DFT results

At the GGA-PBEsol level, BaYS₂ (R-3m) shows a density of 4.85 g/cm³, an energy above competing phases of 5 meV/atom and a states at Fermi level of 0.36 per eV per atom.

At the r²SCAN level, Ba₃Sr₂Sc₄NbO₁₃ (P4/mmm) shows a density of 5.29 g/cm³, an energy above competing phases of 52 meV/atom, a cohesive energy of 6.37 eV/atom and a states at Fermi level of 0.06 per eV per atom.

At the r²SCAN level, Ho₂ScRu₂Si₃ (Cmcm) shows a density of 7.51 g/cm³, an energy above competing phases of 11 meV/atom and a states at Fermi level of 0.41 per eV per atom.

At the r²SCAN level, LiGd₂SiB₃O₁₀ (Pc) shows a density of 5.50 g/cm³, an energy above competing phases of 2 meV/atom and a cohesive energy of 6.66 eV/atom.

At the r²SCAN level, Nb3Au2 (I4/mmm) (no spin) shows a density of 12.63 g/cm³, a cohesive energy of 5.39 eV/atom and a states at Fermi level of 0.683 per eV per atom.

According to r2SCAN+rVV10, Zn₃SeO₄F₄ (P2/m) has a density of 5.38 g/cm³ and a cohesive energy of 3.62 eV/atom.

At the r²SCAN level, HfHgAl (P2/m) shows a density of 11.23 g/cm³, an energy above competing phases of 156 meV/atom, a cohesive energy of 3.63 eV/atom and a states at Fermi level of 0.59 per eV per atom.

At the r2SCAN+U level, Bi₂CrVO₈ (I-4) shows a density of 7.09 g/cm³, an energy above competing phases of 32 meV/atom and a states at Fermi level of 0.02 per eV per atom.

At the r2SCAN+rVV10 level, NaInSnTeSe₆ (C2) shows a density of 5.14 g/cm³, an energy above competing phases of 25 meV/atom and a cohesive energy of 3.11 eV/atom.

At the r2SCAN+rVV10 level, BaBi₂Se₄ (R-3m) shows a density of 6.69 g/cm³, an energy above competing phases of 100 meV/atom and a cohesive energy of 3.51 eV/atom.

At the rev-vdW-DF2 level, InSb₃O₆(PO₄)₂ (R-3m) shows a density of 4.73 g/cm³ and an energy above competing phases of 23 meV/atom.

At the r²SCAN level, Ca2Mg3CdP4 (P-3m1) shows a density of 2.98 g/cm³, an energy above competing phases of -1 meV/atom and a cohesive energy of 3.44 eV/atom.

According to r2SCAN+rVV10, Sr₃Cd₂As₂Se₂ (R-3m) has a density of 5.31 g/cm³, an energy above competing phases of 2 meV/atom and a cohesive energy of 3.72 eV/atom.

According to r²SCAN, ilmenite sodium antimonate has a density of 4.94 g/cm³, an energy above competing phases of -86 meV/atom and a cohesive energy of 4.22 eV/atom. Experiment gives it a density of 4.95 g/cm³ (brizziite, calculated from X-ray cell).

According to r2SCAN+U+rVV10, BaNi₂(AsO₄)₂ (R-3) has a density of 5.39 g/cm³ and an energy above competing phases of -24 meV/atom.

At the r2SCAN+rVV10 level, Sb₂(SeO₆)(SO₄)₂ (R-3) shows a density of 4.65 g/cm³ and a cohesive energy of 4.03 eV/atom.

According to r²SCAN, Pd₁₆AlBi₇ (P4/mmm) has a density of 12.17 g/cm³, an energy above competing phases of 65 meV/atom, a cohesive energy of 3.82 eV/atom and a states at Fermi level of 0.40 per eV per atom.

According to GGA-PBEsol, Sc₆HfZr₂ (Amm2) has a density of 5.07 g/cm³, an energy above competing phases of 15 meV/atom and a states at Fermi level of 1.51 per eV per atom.

According to r2SCAN+rVV10, TiNiAl₂ (Cmcm) has a density of 4.68 g/cm³, an energy above competing phases of 48 meV/atom, a cohesive energy of 4.87 eV/atom and a states at Fermi level of 0.38 per eV per atom.

At the r2SCAN+rVV10 level, PbBi₄S₇ (P-3m1) shows a density of 6.71 g/cm³, an energy above competing phases of 30 meV/atom and a cohesive energy of 3.36 eV/atom. Experiment gives PbBi4S7 (monoclinic) a density of 6.74 g/cm³ (single crystal, calculated from lattice parameters, composition approximate).

At the HSE level, Ba₁₂Sr₅PtU₆O₃₆ (P-1) shows a density of 6.97 g/cm³ and an energy above competing phases of 28 meV/atom.

According to r2SCAN+rVV10, LiHfPtGa (F-43m) has a density of 12.24 g/cm³, an energy above competing phases of -70 meV/atom and a cohesive energy of 5.25 eV/atom.

At the r2SCAN+rVV10 level, RaHgTe₂ (I4/mcm) shows a density of 7.07 g/cm³, an energy above competing phases of 32 meV/atom and a cohesive energy of 2.92 eV/atom.

At the r2SCAN+rVV10 level, tantalum ditelluride (P-3) (spin-restricted) shows a density of 8.83 g/cm³ and a states at Fermi level of 0.422 per eV per atom. In the lab, TaTe2 (phase not stated) shows a density of 9.4 g/cm³ (monoclinic).

According to r2SCAN+rVV10, ordered SiSe₁.₅S₀.₅ (C2) has a density of 3.65 g/cm³, an energy above competing phases of 10 meV/atom and a cohesive energy of 4.02 eV/atom.

According to r2SCAN+U, yttrium nickelate (R-3) has a density of 6.18 g/cm³ and an energy above competing phases of 44 meV/atom.

At the r2SCAN+rVV10 level, boron nitride (R3m) shows a density of 3.51 g/cm³, an energy above competing phases of 34 meV/atom and a cohesive energy of 6.92 eV/atom. Experiment gives BN (cubic (c-BN), F-43m) a density of 3.49 g/cm³. Experiment gives BN (phase not stated) a cohesive energy of 309 kcal/mol.

At the r²SCAN level, silver iron sulfide (I-42d) shows a density of 4.55 g/cm³, an energy above competing phases of -30 meV/atom and a cohesive energy of 3.80 eV/atom. As measured, it has a density of 4.53 g/cm³ (chalcopyrite).

According to r²SCAN, CoRuAs (P-62m) has a density of 10.05 g/cm³, an energy above competing phases of 153 meV/atom, a cohesive energy of 4.70 eV/atom and a states at Fermi level of 0.51 per eV per atom.

According to r²SCAN, ZrGa2Al (P4/mmm) has a density of 6.29 g/cm³, a cohesive energy of 4.22 eV/atom and a states at Fermi level of 0.402 per eV per atom.

At the r2SCAN+rVV10 level, Cs₂HfI₄Cl₂ (C2/m) shows a density of 4.79 g/cm³, an energy above competing phases of 11 meV/atom and a cohesive energy of 3.62 eV/atom.

At the r²SCAN level, MgB₁₆N₁₆ (P2/m) shows a density of 2.04 g/cm³, an energy above competing phases of 30 meV/atom, a cohesive energy of 6.68 eV/atom and a states at Fermi level of 0.02 per eV per atom.